Computed values

Si, Li interstitial, in its lowest form at each charge; r2SCAN meta-GGA; diagonal component of the isotropic elastic dipole tensor, P_11 = P_22 = P_33 (charge state +1, E_F at VBM, positive for lattice expansion) 3.9 eV
B2 RuAl (Pm-3m), Sn on Ru's site; RPBE (remark: not checked against measurements); principal value of the isotropic elastic dipole tensor, P (positive = expansive) 11.1 eV
diamond-cubic Ge (Fd-3m), Co on Ge's site, in its lowest form at each charge; HSE06 hybrid DFT; diagonal component of the isotropic elastic dipole tensor, P_11 = P_22 = P_33 (charge state -2, E_F at VBM, positive for lattice expansion) 0.5 eV